DFT results

amorphous InGaZnO4 (a-InGaZnO4), Zn atom (bonded to 4 O; 3.76 Å from the defect) at an O vacancy holding two H (charge 0; as two H on metals; the missing O was bonded to 1 In, 1 Ga and 1 Zn; nearest metals Ga at 1.8 Å, Zn at 2.2 Å, In at 2.3 Å, Zn at 2.8 Å and Ga at 3.6 Å) / HSE06 on r²SCAN geometries (remark: such values missed their lab check; a learned potential made the glass; includes a lasting rearrangement of the glass) / ⁶⁷Zn C_Q -15.8 MHz